DFT results

CaSn2Sb2 (R-3m) was studied in r²SCAN+rVV10, where its modulus of elasticity in shear equals 29.8 GPa and its Young's modulus (Y) equals 72.5 GPa.